First-principles data

Within LAK, La in place of Zr in the a-ZrO2 stack between TiN(001) electrodes, with an added 5.2 O/nm² (2.7 Å from the electrode's outer plane at interface 1, at a site bonded to 1 N + 6 O, 8.6×10¹³ per cm²) (remark: one site in one model; only its sign was checked against measurements) is found to have a shift of the electron barrier (positive if the effective work function rises) of 0.08 eV.

Within LAK, substitutional scandium on the hafnium site in a monoclinic HfO2(010) capacitor with two Mo(110) electrodes and 5.6 extra oxygen atoms per square nanometer (3.2 Å from the electrode's outer plane at interface 1, in the monoclinic HfO2, at a site bonded to 7 O, 9.4×10¹³ per cm²) (remark: one site in one model; another form of the defect shifts it differently; only its sign was checked against measurements) is found to have a shift of the electron barrier (positive if the effective work function rises) of 0.21 eV.

a Ti vacancy in a stack of monoclinic HfO2(010) between TiN(001) electrodes with 7.5 more O per nm² (4.4 Å inside the electrode from interface 1, at a site bonded to 6 N, 9.4×10¹³ per cm²) was studied in GGA-PBEsol (remark: one site in one model; only its sign was checked against measurements), where its shift of the electron barrier (positive if the effective work function rises) equals 0.03 eV.